Calculated properties

Crystal  Space group  Functional  Calculated band gap including spin-orbit coupling [eV]  Crystal density [g cm⁻³]  Decomposition energy (negative if stable) [meV atom⁻¹]
Ag8Mg16InAl7Te32  I-42m  HSEsol  2.26  4.62  6